MnP-type PdGe (Pnma, orthorhombic), (001)-oriented surface, 9.3 Å film
functional: optB88-vdW
surface formation energy: 1.26 J/m²